Computed values

Task: estimate the r2SCAN+rVV10 result for SmSI (R-3m).
Answer: C11 54.6 GPa, C12 30.9 GPa, C13 14.0 GPa, C33 28.2 GPa, C44 9.5 GPa and C14 0.2 GPa

Task: estimate the r2SCAN meta-GGA result for BiInMoO6 (P-31c).
Answer: C11 254 GPa, C12 133 GPa, C13 94.3 GPa, C33 136 GPa, C44 64.1 GPa and C15 16.6 GPa

Task: estimate the r2SCAN meta-GGA result for Nb2Co3Rh3 (Pmmm).
Answer: C44 174 GPa, C55 148 GPa and C66 141 GPa

Task: estimate the r2SCAN+U result for Mn5Cr4O12 (P-1).
Answer: C11 265 GPa, C12 157 GPa, C13 113 GPa, C22 229 GPa, C23 150 GPa and C33 263 GPa